{"compound": "cristobalite-type BPO4", "space_group": "I-4", "method": "HSE", "magnetic moment [μB/atom]": 0.00}
{"compound": "NpHS", "space_group": "P6̄m2, hexagonal", "method": "r²SCAN", "formation energy [eV/atom]": -1.57}
{"compound": "Pd₂Ca₃", "space_group": "R3̄, rhombohedral", "method": "r²SCAN", "Fermi velocity [10⁵ m/s]": 4.26}
{"compound": "LaMg2", "space_group": "P63/mmc", "method": "GGA-PBEsol", "resistivity at 300 K of a square wire 8 nm wide [μΩ cm]": 207.1}
{"compound": "Pt₂CaB₂", "space_group": "C2/m, monoclinic", "system": "wavelength: 633, thickness: 10", "method": "GGA-PBEsol", "least plasma energy over polarisations [eV]": 1.55, "width of the clear window above the lowest plasmon [eV]": 0.00, "reflectance at 633 nm [%]": 18, "plasmonic quality −ε1/ε2 at 633 nm": 0.00, "lightness L*": 55, "redness a*": -1}
{"compound": "ScCa₂AsO₆", "space_group": "P2₁/c, monoclinic", "method": "r²SCAN", "volume [Å³/atom]": 11.2}
{"compound": "BaCd2PbBi", "space_group": "Cmcm", "method": "r²SCAN", "volume [Å³/atom]": 32.0}
{"compound": "CdBi₄Te₇", "space_group": "P3̄m1, trigonal", "method": "r2SCAN+rVV10", "volume [Å³/atom]": 33.8}
{"compound": "YTh3C2", "space_group": "R3m", "system": "wavelength: 633, thickness: 10", "method": "GGA-PBEsol", "least plasma energy over polarisations [eV]": 1.91, "ratio of the second-greatest to the greatest of the three principal plasma energies": 1, "reflectance at 633 nm [%]": 58, "plasmonic quality −ε1/ε2 at 633 nm": 0.33, "lightness L*": 78, "redness a*": 1}
{"compound": "CdBaAsI", "space_group": "P3̄m1, trigonal", "method": "r2SCAN+rVV10", "magnetic moment [μB/atom]": 0.00}
{"compound": "WO₃ (tungstia)", "space_group": "R3̄c, rhombohedral", "method": "PBEsol, harmonic", "lowest optical phonon at Γ (negative if imaginary) by PBEsol [cm⁻¹]": -260, "highest phonon at Γ without the LO shift by PBEsol [cm⁻¹]": 1052, "lowest phonon among the waves that double the cell (negative if imaginary) by PBEsol [cm⁻¹]": -174, "most imaginary phonon (negative, or 0 if there is none) by PBEsol [cm⁻¹]": -260, "top of the phonon spectrum by PBEsol [cm⁻¹]": 1052}
{"compound": "KGe2H", "space_group": "P63mc", "method": "r²SCAN", "density [g/cm³]": 3.52, "energy above competing phases [meV/atom]": 17, "cohesive energy [eV/atom]": 2.90}
{"compound": "SnIr₄Si₂", "space_group": "I4/mcm, tetragonal", "method": "r²SCAN", "magnetic moment [μB/atom]": 0.00}
{"compound": "CuSrN", "space_group": "Cmcm, orthorhombic", "method": "r2SCAN+rVV10", "calculated least direct gap [eV]": 0.27}
{"compound": "SiBr₂ (silicon(II) bromide)", "space_group": "Cmcm, orthorhombic", "method": "r2SCAN+D4", "magnetic moment [μB/atom]": 0.00}
{"compound": "PaRhBa₂O₆", "space_group": "Fm3̄m, cubic", "method": "r²SCAN", "shear modulus [GPa]": 67, "Young's modulus [GPa]": 175}
{"compound": "Na6Nb3SbO4(PO4)6", "space_group": "P1", "method": "HSE", "calculated band gap [eV]": 3.92}
{"compound": "LiTcO4", "space_group": "Fd-3m", "method": "GGA-PBEsol", "density [g/cm³]": 3.48}
{"compound": "CuCl₃", "space_group": "P1̄, triclinic", "method": "r2SCAN+rVV10", "formation energy [eV/atom]": -0.54}
{"compound": "beta′-molybdic anhydride", "method": "derived from perturbation theory for the dielectric response (r2SCAN)", "largest principal refractive index": 2.44, "largest principal Born charge of Mo [e]": 8.28}
{"compound": "Al₂In₂Ba", "space_group": "I4/mmm, tetragonal", "method": "r²SCAN", "density [g/cm³]": 5.23, "energy above competing phases [meV/atom]": 32, "cohesive energy [eV/atom]": 3.17, "states at Fermi level [per eV per atom]": 0.23}
{"compound": "GaInCdS₄", "space_group": "R3m, rhombohedral", "method": "r2SCAN+rVV10", "formation energy [eV/atom]": -0.74}
{"compound": "half-Heusler NiScSb", "space_group": "F4̄3m, cubic", "method": "HSE", "calculated least direct gap [eV]": 1.55}
{"compound": "InMg₂", "space_group": "I4₁/amd, tetragonal", "method": "r2SCAN, from the optical spectrum", "plasma energy of the free electrons [eV]": 6.65}
{"compound": "SiAsH", "space_group": "P2₁/m, monoclinic", "method": "r2SCAN+rVV10, averaged at 300 K", "mean hole mass [mₑ]": 0.49}
{"compound": "NbLi₅O₅", "space_group": "C2/m, monoclinic", "method": "the Bethe-Salpeter equation (on r2SCAN's bands)", "total oscillator strength of the first bright exciton [per nm³]": 0.46, "height of the lowest singlet exciton above the lowest triplet [meV]": 150.4, "binding energy of the lowest singlet exciton by the Bethe-Salpeter equation [eV]": 1.142, "height of the first bright exciton above the lowest singlet [meV]": 87}
{"compound": "ε-HfH2", "space_group": "I4/mmm", "method": "rev-vdW-DF2", "formation energy [eV/atom]": -0.50, "experimental value": "formation enthalpy = -0.4583 eV/atom"}
{"compound": "BiRhDy", "space_group": "F4̄3m, cubic", "method": "a learned potential, Reuss's bound at 300 K, on a structure that the potential relaxed and DFT didn't", "Reuss bulk modulus at 300 K by a learned potential [GPa]": 94.4}
{"compound": "Ba2ScSbO6", "space_group": "Fm-3m", "method": "r2SCAN, of the electrons alone, at long wavelengths", "birefringence": 0.000, "refractive index": 2.050}
{"compound": "AlNaSe₂", "space_group": "I4/mcm, tetragonal", "method": "r2SCAN+rVV10", "formation energy [eV/atom]": -1.20}
{"compound": "Ga₂SiO₅", "space_group": "Cmc2₁, orthorhombic", "method": "r²SCAN", "volume [Å³/atom]": 13.3}
{"compound": "LiIrO3", "space_group": "R3c", "method": "GGA-PBEsol", "volume [Å³/atom]": 9.6}